the reaction AlCl3* → AlCl2* + Cl* on Al/Ir-terminated IrAl(110) precovered with 9.8 F per nm², 1.02 nm² cell; rev-vdW-DF2 (remark: the layer has a lower arrangement that the search missed; the surface itself rearranges; counts from the reactant's rearranged layer; the search may have missed a lower arrangement of the layer; may include a further rebuilding of the surface); Al-Cl distance in the transition state (breaking bond): 2.92 Å; magnitude of the transition state's imaginary frequency (rigid slab): 25 cm-1; net Bader charge on the adsorbate in the transition state: 0.41 e; zero-point correction to the forward barrier: -0.01 eV